DFT results

- clean m-HfO2(-111), surface Hf atom (bonded to 6 O, and to Cl of the adsorbate; 1.3 Å below the adsorbate-free surface's top heavy atom) beside the adsorbed product of the step MoO2Cl2 → MoO2Cl* + Cl*, adsorbed at an areal density of 0.76/nm²: PBEsol ΔSCF on r2SCAN+rVV10 geometries (remark: its lab check passed, but had no case like this; its calibration, in a metal, may not carry over; the product may have lower forms; less sure for a transition metal in a compound) Hf 4f7/2 BE (vs. E_vac of the adsorbate-free surface, one-point calibration to experiment) 21.33 eV